DFT results

Formula & System & Method & Remark & Energy relative to the bulk monoclinic (P21/c) phase and free H2O at 0 K [meV per cation] & Energy of the crystal that it was cut from relative to the bulk monoclinic (P21/c) phase [meV per cation] \\
\hline
freestanding (100)-oriented HfO2 thin film 8 cation layers thick, cut from the ferroelectric orthorhombic Pca2_1 phase & polar axis: c, adsorbed H2O: 2 per face, cell area: 25 Å² & LDA on r2SCAN+rVV10 geometries & not checked against measurements & -45.9 & 48.6 \\